Simulation summary

Formula & Case & Method & Remark & O-Ru bond length (min) [Å] & Maximum O–Ru bond length [Å] & d(O–C_ads) [Å] \\
\hline
(2×2)-O/Ru(0001) (0.25 ML, hcp hollow) & surface O atom (bonded to 2 Ru, and to C of the adsorbate; 0.4 Å above the adsorbate-free surface's top heavy atom) beside intact adsorbed CpH, surface concentration Γ = 0.99 nm⁻² & r2SCAN+rVV10 & a bond of the surface opens & 2.08 & 2.16 & 1.44 \\